First-principles data

formula  case  method  remark  result
aminated m-HfO2(001) (3.8 bridging NH2, 3.8 bridging OH per nm²) with adsorbed CHF3  undissociated, 0.95 molecules/nm²  r²SCAN+rVV10  the surface is metastable, as it has a lower form  adsorbate net charge from Bader analysis -0.03 e; vacuum energy level shift on adsorption 0.15 eV
BH2 adsorbed on the Mo(321) surface precovered with 3.0 × 10^14 (CH3)3CN/cm²  surface cell area 1.67 nm²  rev-vdW-DF2  the layer rearranges into a lower form than its reference; the search may have missed a lower arrangement of the layer  q_ads (Bader) -0.81 e; work function change upon adsorption, ΔΦ 0.01 eV; wavenumber of the stiffest harmonic adsorbate mode 1856 1/cm